Calculated properties

PBE+D3(BJ) run on tungsten molybdenum sulfide (WMoS4) (space group P-6m2, no. 187), Bi-for-Mo substitution (Bi(Mo)), 1 of 4 replaced finished: length of lattice vector a = 3.253 Å, unit-cell edge length c = 11.93 Å, ⟨d⟩ from the doped site to its 6 NNs = 2.618 Å, ΔV_atom/V_atom = 5.068 %